Simulation summary

PBEsol (partly with r²SCAN force constants) + T-matrix and Boltzmann transport predicts that magnesium-site bismuth in cubic MgO (Fm-3m) (+3 charge state, 1 × 10²⁰ defects per cm³, excluding phonon scattering by free carriers) (remark: the same calculation in r2SCAN missed its lab check on dopants that give free carriers; the defect's scattering is probably a little low) has a κ_L (300 K, defect IFC perturbation only) of 43.3 W/m-K. PBE0-D3(BJ)/SMD//B3LYP-D4 predicts that aqueous Ti-O scission with HCl as the etching species (Ti(OH)F2-OTi(OH)3 cluster for TiO2) (pathway with the new ligand coordinating to the metal first, 3 additional explicit waters, preformed etchant complex at 1 mol/L) (remark: this method missed its lab check; the vibrations don't confirm a saddle; includes the metal's uptake of water; the metal may hold too few waters; forms with a further bridge, which can be much lower, were left out) has a Gibbs energy of activation Δ‡G for TS1 measured from the isolated reactants (formation of the Ti-Cl bond, 25 °C) of 21.0 kJ mol⁻¹. PBEsol on HSE06 geometries gives a vacancy on the oxygen sublattice next to zirconium-site niobium in monoclinic ZrO2 (charge +2, spin 1/2, on the O site with 3 Zr at a mean 2.09 Å, about C1 symmetry, nucleus: Zr with 6 O at 2.04 to 2.24 Å, 3.57 Å from the atom with the most spin) (remark: hardly checked against measurements for such a metal; the isotropic part lacks core polarization) a ⁹¹Zr anisotropic hyperfine coupling constant b (A∥ = a + 2b) of -3.47 MHz. r²SCAN molecular dynamics gives the recoil ejection of AlCl from the surface of OH-bearing amorphous Al2O3 in reconstructed form, with OH exchanged for Cl at 5.4 per nm² (kick along the outward normal to the group fragment of 1 Al and 1 Cl as a whole with ligands that it shared with its neighbours, which has 3 Al-O and 1 Cl-Al bonds to the surface and whose Al lies 3.80 Å below the highest atom, 1.11 nm² cell at 0 K, one trajectory after a recoil of 28.84 eV) (remark: a learned potential made the glass) a net potential-energy increase ΔE_p after 47.98 fs of 13.34 eV, a net potential-energy increase ΔE_p after 56.17 fs of 14.03 eV, a net potential-energy increase ΔE_p after 64.92 fs of 14.67 eV, a net potential-energy increase ΔE_p after 73.92 fs of 14.90 eV, a net potential-energy increase ΔE_p after 84.36 fs of 15.09 eV and a net potential-energy increase ΔE_p after 94.08 fs of 15.17 eV. r²SCAN on HSE06 geometries predicts that a hydrogen interstitial defect next to silicon-site aluminum in hafnon (HfSiO4) (charge -1, spin 1/2, about C1 symmetry, nucleus: O with 1 Si at 1.64 Å and 2 Hf at 2.10 to 2.32 Å, 1.92 Å from the atom with the most spin) (remark: this charge is never the stable one) has a ¹⁷O quadrupolar coupling constant C_Q of -2.56 MHz and a Voronoi spin population of the atom of 0.119 electrons. PBEsol on HSE06 geometries predicts that oxygen-site fluorine next to germanium-site aluminum in α-quartz GeO2 (P3_121) (charge -1, spin 1/2, about C1 symmetry, nucleus: F with 1 Al at 1.73 Å, part of the defect, 2.29 Å from the atom with the most spin) (remark: this charge is never the stable one; in a test radical the isotropic part was over 25% off the all-electron value) has an a_iso(¹⁹F) of 661 MHz and an anisotropic ¹⁹F hyperfine constant b (A∥ = a + 2b) of 161 MHz. LAK with a full core hole on r²SCAN geometries gives an O atom (neighbours Ga at 1.80 Å (which has 4 O), Ga at 1.91 Å (5 O), In at 2.08 Å (5 O)) in amorphous In-Ga-Zn oxide (In:Ga:Zn = 4:1:1) (defect-free, quenched sample 6, 1 eV broadening, energy scale calibrated to ZnO's measured peak) (remark: such values missed their lab check; a learned potential made the glass) an oxygen K-edge XAS onset (0.25 Mb cross-section threshold) of 532.29 eV, an O K-edge XAS intensity-weighted average energy (IWAE, 528–548 eV) of 538.94 eV, a position of the 1st of 2 absorption peaks at the O K edge of 534.6 eV and a hν at the 2nd of 2 O K-edge absorption maxima of 539.6 eV. rev-vdW-DF2 predicts that the reaction Ni(dmap)2* → Ni(dmap)* + dmap* on Ni/Si-terminated NiSi(111) precovered with 10.4 O per nm² (1.54 nm² cell, dmap: 1-dimethylamino-2-propoxide) (remark: this method puts whole depositions too far uphill; the surface itself rearranges; the layer rearranges into a lower form than its reference; an adsorbed state may be short-lived; the layer has a lower arrangement that the search missed; may include a further rebuilding of the surface) has a reaction energy E_rxn, non-interacting separate adsorbates of -3.47 eV. binary-encounter-Bethe (BEB) theory on Hartree-Fock orbitals with an ωB97M-V threshold gives gaseous V(NtBu)Br3 (name: tribromo(tert-butylimido)vanadium) (remark: not checked against measurements; its ionization threshold is unsure) a total electron ionization (EI) cross-section maximum of 25.9 Å² and an incident electron energy at maximum ionization cross section of 72 eV. HSE06 ΔSCF on r²SCAN+rVV10 geometries gives an O atom (bonded to H and O, and to In of the surface) of intact adsorbed H2O2 on clean InP(110) (coverage 0.68 × 10¹⁴ cm⁻²) (remark: its lab check passed, but had no case like this; at best metastable, as a reacted form is lower; less sure, as electrons probably drifted into a level that the hole pulls down) a binding energy E_b of the oxygen 1s level with respect to the vacuum level of the surface without adsorbates (calibrated to one measured line) of 538.84 eV. RPBE gives hexagonal InN (P6_3mc) (B4 structure, fully relaxed (pure) shear in the (10-10)[-12-10] system) a Cauchy shear stress at 21% shear strain of 8.56 GPa, a Cauchy shear stress at 24.5% shear strain of 8.95 GPa, a Cauchy shear stress at 28% shear strain of 8.88 GPa and a Cauchy shear stress at 31.5% shear strain of 8.11 GPa. HSE06-D3(BJ)//r²SCAN+rVV10 with a ωB97M-V cluster correction gives the etch step (*C)3Si• + HF(g) → (*C)3SiF + H(g) (the dangling bond taking F from HF) on SiC (4H polytype, (0001) surface, each top Si singly H-terminated) (lateral cell size: 0.98 nm²) (remark: not checked against measurements; on the hexagonally stacked one of this polytype's two terraces) an energy of adsorption before reaction (negative = favourable) of -0.12 eV and a ΣE(isolated products) − ΣE(isolated reactants) of -0.83 eV. HSE06-D3//r²SCAN+rVV10 gives Pt(MeCp)Me3 adsorbed on Si(100)-(2×1), with one NH2 and one H on each dimer, and every NH2 on the same side of the row (non-dissociative adsorption, θ = 0.85 nm⁻²) (remark: not checked against measurements) an energy of adsorption, negative when adsorption is favorable of -0.75 eV. G0W0@ωB97X-D3(BJ)//ωB97X-D3(BJ) predicts that gaseous CoCp(CO)(CNMe) (name: carbonyl(cyclopentadienyl)(methyl isocyanide)cobalt) (remark: not checked against measurements) has a binding energy of occupied level 1 counted down from the HOMO, degenerate levels counted once of 6.4 eV, a binding energy of occupied level 2 counted down from the HOMO, degenerate levels counted once of 6.7 eV, a binding energy of occupied level 3 counted down from the HOMO, degenerate levels counted once of 7.3 eV, a binding energy of occupied level 4 counted down from the HOMO, degenerate levels counted once of 8.4 eV, a binding energy of occupied level 5 counted down from the HOMO, degenerate levels counted once of 9.0 eV and a binding energy of occupied level 6 counted down from the HOMO, degenerate levels counted once of 9.0 eV. PW6B95-D3(BJ)//ωB97X-D3(BJ) predicts that the gas-phase reaction of copper N,N'-dimethylacetamidinate, Cu(Me-amd), with atomic oxygen to form Cu(CH3NC(CH3)NCH2) and OH (Me-amd: N,N'-dimethylacetamidinate) (remark: the same calculation in ωB97M-V missed its lab check on transition metals' reaction enthalpies) has an enthalpy change of the reaction at 298 K of -105.1 kJ mol⁻¹. HSE06 on r²SCAN geometries gives an O atom (bonded to 1 In and 3 Zn at 1.95 to 2.28 Å) (the lower in coupling of 2 such) in a-In-Zn-O (cation ratio In:Zn = 1:3) (pristine structure from quench run 5) (remark: such values missed their lab check; a learned potential made the glass) a ¹⁷O quadrupole coupling constant (C_Q) of 2.91 MHz. DD-r²SCAN predicts that Pd on C's site in C (Fd-3m) (net spin 2 μB at charge 0 and 3 μB at charge -1) (remark: the spin is unsure) has a transition level ε(0/−) measured from the VBM of 3.57 eV and a transition level ε(0/−) measured down from the CBM of 2.01 eV. rev-vdW-DF2 gives the band of the Si-O stretch of OH bonded to Hf and Si (mixed with the torsion of OH bonded to Si; 2 modes per cell) at the reacting site before the step Hf-O-H* + Ti(OMe)4 → Hf-O-Ti(OMe)3* + MeOH (earlier: HfCl4 binds at O-H and loses Cl as HCl, then H2O replaces the grafted group's Cl with OH, releasing HCl (three times)) on alpha-cristobalite SiO2 (101) surface carrying 4.9 × 10¹⁴ single silanols/cm² (slab model with a cell area of 1.6 nm²) an average interatomic distance in the bonds that stretch of 1.682 Å. DFT (r2SCAN) gives an O atom (bonded to 4 In; 3.53 Å from the defect) at an O vacancy holding one H (charge -1; as H on metal; the missing O was bonded to 2 In and 1 Ga; nearest metals Ga at 1.9 Å, In at 2.1 Å, In at 2.3 Å, In at 3.2 Å and Ga at 3.3 Å) in a-In-Ga-O (cation ratio In:Ga = 2:1) (remark: not checked against measurements; a learned potential made the glass; metals trap two of the electrons, and in HSE06 such forms are almost never as stable as charge +1; without the cell's charged background, about 0.2 eV higher per unit of positive charge; with the core hole its sign may differ) an initial-state O 1s core-level binding energy shift relative to the O average in the defect-free film of -0.44 eV and an initial-state O 1s core-level binding energy shift relative to the same atom in the defect-free structure of 0.14 eV. r²SCAN molecular dynamics gives one impact of a neutral 25 eV Ar atom on initially bare Cu(111) after adding 9.1 Cl per nm² (perpendicular incidence, aimed 0.1 Å off the highest Cu atom, path 1.83 Å from Cl (1.6 Å above the top) and 1.97 Å from Cl (1.6 Å above the top), substrate at 0 K, depths from the host's highest atom, positive downward, negative above) (remark: one trajectory, not a mean) a total kinetic energy of the slab atoms after 81.1 fs of 16.87 eV, a total kinetic energy of the slab atoms after 114.7 fs of 12.97 eV, a total kinetic energy of the slab atoms after 145.1 fs of 9.51 eV, a total kinetic energy of the slab atoms after 176.4 fs of 7.83 eV, a total kinetic energy of the slab atoms after 207.6 fs of 12.29 eV and a total kinetic energy of the slab atoms after 247.8 fs of 9.22 eV. DFT (r2SCAN) predicts that the recoil ejection of HfBr from the surface of initially bare amorphous HfO2, then modified (O replaced by 2 Br: 2.5 per nm²) (kick along the outward normal to the group HfBr as a whole with ligands that it shared with its neighbours, which has 3 Hf-O, 3 Hf-Br and 1 Br-Hf bonds to the surface and whose Hf lies 1.62 Å below the highest atom, 1.19 nm² cell at 0 K) (remark: not checked against measurements; a learned potential made the glass) has an energy cost of removing a neutral HfBr group with both fragment and surface held rigid of 18.46 eV. harmonic transition-state theory on RPBE//rev-vdW-DF2 predicts that the reaction N2H4* → NH2NH* + H* on Rh(111) precovered with 1.3 hfac per nm² (1.57 nm² cell, hfac: hexafluoroacetylacetonate) (remark: any barrier to entering the layer is left out) has a log10(reaction probability per collision from the gas) at 300 °C, site blocking by the layer ignored of -3.9. DD-PBE0 predicts that the F_O defect in a-In-Ga-Zn-O with a cation ratio of In:Ga:Zn = 5:1:3 (replacing O that had bonds to Zn (1.99 and 2.12 Å) and In (2.08 and 2.19 Å), n-type limit (E_F at CBM), ½F2 and ½O2 reservoirs) (remark: a learned potential made the glass; not checked against measurements; one site in one model; may include the glass's own relaxation) has an E^f (q = +1) of -0.90 eV. HSE06 ΔSCF on r²SCAN geometries gives phosphorus-site germanium in 3C-GaP (charge -1, atom: P with 4 Ga at 2.34 to 2.37 Å, 3.9 Å from the defect) (remark: such values missed their lab check, which had only other elements; one k-point can split like atoms by about 0.3 eV) a P 2p binding energy shift with respect to the pristine bulk of -0.34 eV. HSE06 on r²SCAN geometries predicts that a Ga atom (bonded to 4 O at 1.82 to 1.96 Å) in a-In-Ga-O (cation ratio In:Ga = 1:2) (pristine structure from quench run 6) (remark: such values missed their lab check; a learned potential made the glass; the sign means little, as η is near 1) has a NQCC C_Q for Ga-71 of 33.1 MHz. optB88-vdW on rev-vdW-DF2 geometries predicts that an ordered monolayer of the sulfonic acid C4H10O3S (R-SO3H → RSO3* + H*, R = butyl, H* on a surface anion) on adsorbate-free β-phase Ga2O3(010) (2.91 molecules/nm², 2 per cell) (remark: not checked against measurements; the uncoated surface has a lower, rebuilt form) has an energy change per molecule on reaction of the gas with the uncoated surface (negative if energy is released) of -3.46 eV. r²SCAN+rVV10 gives a C atom (in C6H16HfN2; bonded to 3 H and C; 0.6 Å below the adsorbate-free surface's top heavy atom) of the adsorbed product of the step O-H* + O-Hf(NEtMe)3* → (O)2Hf(NEtMe)2* + HNEtMe (earlier: Hf(NEtMe)4 binds at O-H and loses NEtMe as HNEtMe) on amorphous InGaZnO4 with a surface OH density of 6.9 nm⁻² (coverage 0.86 × 10¹⁴ cm⁻²) (remark: one small patch, and a learned potential made the glass; the surface is metastable, as it has a lower form; the product may have lower forms) a shortest C-H bond distance of 1.09 Å, a largest bond length d(C–H) of 1.10 Å and a d_C-C of 1.52 Å. DFT (r2SCAN) predicts that an O atom (bonded to 2 In and 1 Ga; 2.38 Å from the defect) at interstitial H (charge -1; as H on metal; nearest metals Ga at 1.7 Å, In at 1.8 Å, Ga at 2.7 Å, In at 3.1 Å and Ga at 3.3 Å) in a-In-Ga-O (cation ratio In:Ga = 1:1) (remark: such values missed their lab check; a learned potential made the glass; usually not the lowest form at this charge; includes a lasting rearrangement of the glass) has a ¹⁷O quadrupole coupling constant (C_Q) of 4.90 MHz and an asymmetry parameter η of the electric field gradient tensor of 0.55. DFT (r2SCAN) gives selenium-site nitrogen next to zinc-site aluminum in zinc-blende ZnSe (charge 0, C3v symmetry, atom: the defect's Al, with 1 N and 3 Se as neighbours) a largest principal self-force constant with all other atoms frozen of 17.9 eV/Å², an intermediate principal value of the onsite force-constant tensor Φ_ii (all other atoms clamped) of 8.21 eV/Å² and an on-site force constant along the softest direction (all other atoms fixed) of 8.20 eV/Å². HSE06 on r²SCAN geometries gives an O atom (bonded to 2 In and 1 Zn at 1.88 to 2.07 Å) in a-In-Zn-O (cation ratio In:Zn = 2:1) (pristine structure from quench run 4) (remark: such values missed their lab check; a learned potential made the glass) a ¹⁷O quadrupole coupling constant (C_Q) of 5.45 MHz. DD-PBE0 on HSE06 geometries predicts that yttrium-site hafnium next to yttrium-site germanium in bixbyite Y2O3 (charge -1, spin 1/2, on the Y site with 6 O at a mean 2.28 Å and the Y site with 6 O at a mean 2.28 Å, about C1 symmetry, nucleus: O with 3 Y at 2.14 to 2.21 Å, 3.39 Å from the atom with the most spin) (remark: the sign means little, as η is near 1) has a ¹⁷O quadrupolar coupling constant C_Q of 1.27 MHz. optB88-vdW//rev-vdW-DF2 gives the reaction Al(CH3)3* → Al(CH3)2* + CH3* on Al-terminated RuAl(100) precovered with 1.9 tmm per nm² (1.07 nm² cell, tmm: trimethylenemethane) (remark: this method puts whole depositions too far uphill) a reaction energy E_rxn, non-interacting separate adsorbates of 0.24 eV.